Calculated properties

hexagonal lanthanum oxide in P-3m1, No. 164, vanadium at the lanthanum position, charge state 0, S = 1, approximately C_3v symmetry by r2SCAN on HSE06 geometries → total spin population on the La atoms 0.03 electrons, total spin population on the O atoms 0.13 electrons, total spin population on the V atoms 1.83 electrons